{"compound": "Ti5Al2CN2", "space_group": "R-3m", "method": "DFT-HSE06", "calculated band gap [eV]": 0.0}
{"compound": "Zn4TeSe3", "space_group": "I-42m", "method": "HSE06 with spin-orbit coupling", "calculated band gap [eV]": 2.1}
{"compound": "Nd5SiTe5", "space_group": "C2/m", "method": "DFT-r2SCAN", "remark": "4f levels left out", "calculated band gap [eV]": 0.0}
{"compound": "La4NiSi5O18", "space_group": "Pm", "method": "DFT-HSE06", "calculated band gap [eV]": 1.5}
{"compound": "ZnGaPS", "space_group": "R3m", "method": "an optimally tuned hybrid with spin-orbit coupling", "calculated band gap [eV]": 3.0}
{"compound": "LiYW2O8", "space_group": "P2/c", "method": "DD-r2SCANH with spin-orbit coupling", "calculated band gap [eV]": 6.1}
{"compound": "BaB4S7", "space_group": "Pmn21", "method": "DFT-HSE06", "calculated band gap [eV]": 3.7}
{"compound": "ScAsTe", "space_group": "Pnma", "method": "DFT-r2SCAN", "calculated band gap [eV]": 0.3}